DFT results

| crystal | symmetry | case | functional | remark | result | expt. |
|---|---|---|---|---|---|---|
| Cd2ZnS2Se | P3m1 | - | LDA | - | volume per atom 23 Å3/atom | - |
| AuIn₂Sn₂ | #107 | - | TPSS | - | heat of formation -0.1 eV per atom | - |
| CdZn₃SSe₃ | #160 | +2% uniaxial strain along [1-100], other dimensions held | PBE0@PBE | - | calculated direct band gap 2.699 eV | - |
| CsLiO | Cmcm | - | PBEsol | - | density ρ 3.411 g/cm³; avg. NN distance r_NN 2.140 Å; mean bond length between the Li site and its 2 nearest neighbours 1.769 Å | - |
| Ti₂Mo₂C₃Si | #194 | -1.6% biaxial strain in the (0001) plane | PBE | - | unit cell dimension a 3.026 Å; c lattice constant 23.11 Å; density ρ 6.378 g/cm³; avg. NN distance r_NN 2.187 Å; shortest Ti–X distance (X in the first shell) 2.072 Å; maximum first-shell Ti–neighbour separation r_max 2.072 Å | - |
| Ba₂TiNbO₆ | #123 | - | PBE | - | density of electronic states g(E) within roughly 0.2 eV on either side of the Fermi level 0.218 states/eV per atom | - |
| AuAg₃ | #65 | +3.6% shear strain between [010] and [100] | EAM (force field) | - | elastic strain energy 3.431 meV per atom; shear stress τ 1.816 GPa | - |
| Sc₂SnO₅ | #62 | - | SevenNet-l3i5 (machine-learned potential) | without LO-TO splitting | highest phonon wavenumber at q = 0 (without LO–TO splitting) 834 cm-1 | - |
| AgCd | #123 | - | PET-OMat-S (machine-learned potential) | doubtful: it relaxed to a cell whose proportions differ from the given one's by over 8% | bulk elastic modulus 67 GPa | - |
| AuAgPb₃ | #5 | - | PBEsol | - | volume per atom 25 Å3/atom | - |
| Sn₄Se₃Te | #99 | - | LDA | - | heat of formation -0.3 eV per atom | - |
| rock salt TiC | - | - | PBE | - | elastic tensor component C44 170.0 GPa; VRH Poisson's ratio 0.210; speed of sound (longitudinal, polycrystalline) 10.02 km/s; transverse acoustic velocity v_T in polycrystalline form 6.074 km/s; Debye temperature (elastic) 922.2 K | C44 = 178 GPa (single crystal, 298 K), Poisson's ratio = 0.191 (NaCl type, 293 K), longitudinal speed of sound = 10.12 km/s (ceramic, ultrasonic pulse-echo), transverse speed of sound = 6.1 km/s (ceramic, 96% dense, pulse-echo ultrasonic), Debye temperature = 845 K (calorimetric, per gram-atom of alloy, low-temperature heat capacity) |
| InAlO₃ | #160 | - | PBE | - | G_VRH 85.17 GPa; E_VRH 220.7 GPa; elastic tensor component C11 280.7 GPa; elastic tensor component C12 138.5 GPa; elastic tensor component C13 120.4 GPa | - |
| Y₃ScO₆ | #146 | -0.5% biaxial strain in the (10-10) plane | LDA | - | volume per atom 13 Å3/atom | - |
| Sr₂FeTeO₆ | #87 | - | PBEsol | - | heat of formation -2.0 eV per atom | - |
| YScBN₃ | #44 | - | r2SCAN | - | volume per atom 12 Å3/atom | - |
| InSc₂N₃ | #164 | - | PBE | - | density ρ 5.675 g/cm³; avg. NN distance r_NN 2.273 Å; unit cell dimension a 3.255 Å; c lattice constant 7.870 Å; mean bond length between the In site and its 6 nearest neighbours 2.336 Å | - |
| Co₂HfSi₂ | #139 | +1.6% uniaxial strain along [001] | PBEsol | - | unit cell dimension a 3.673 Å; c lattice constant 9.674 Å; density ρ 8.973 g/cm³; avg. NN distance r_NN 2.346 Å; shortest Si–X distance (X in the first shell) 2.221 Å; maximum first-shell Si–neighbour separation r_max 2.339 Å | - |
| AlGaP₂ | #156 | - | r2SCAN+rVV10 | - | bulk elastic modulus 91 GPa | - |
| Zn2HfGeO6 | R3 | - | PBE | - | volume per atom 11 Å3/atom | - |
| CaFe₂PAs | #107 | - | MACE-MPA-0 (machine-learned potential) | - | volume per atom 15 Å3/atom | - |
| Sr₂FeVO₆ | #123 | at 4 GPa | PBEsol | - | magnetic moment per atom 0.3 μ_B/atom | - |
| Sb4SeTe5 | - | sheet | PBE0@PBE | - | ionization potential 5.5 eV | - |
| InTe | - | two-dimensional (2D) nanosheet | PBE | - | calculated direct band gap 1.395 eV | - |
| Ba₄Co₂P₃Cl₃ | #12 | - | SevenNet-l3i5 (machine-learned potential) | without LO-TO splitting | highest phonon wavenumber at q = 0 (without LO–TO splitting) 637 cm-1 | - |
| Cd₄SSe₃ | #8 | - | Stillinger-Weber (force field) | - | volume per atom 27 Å3/atom | - |
| MnFe₃Ni₁₂ | #123 | +1.6% biaxial strain in the (001) plane | r2SCAN | - | calculated band gap E_g 0.0 eV | - |
| GaS | - | sheet | HSE06@PBE | - | ionization potential 6.8 eV | - |
| HfZrV₂O₈ | #89 | - | PET-OMat-S (machine-learned potential) | - | wavenumber of the lowest-lying optical phonon at the Brillouin zone centre (negative if imaginary) -103.8 cm-1 | - |
| KBi₄O₆I | #191 | - | HSEsol | - | calculated direct band gap 3.073 eV | - |
| Ag₂TaNbO₆ | #146 | +2.4% biaxial strain in the (11-20) plane | r2SCAN | - | elastic strain energy 9.722 meV per atom; mean biaxial stress (tension positive) 5.163 GPa | - |
| NiCuAl | #156 | - | PET-OMat-S (machine-learned potential) | - | heat of formation -0.2 eV per atom | - |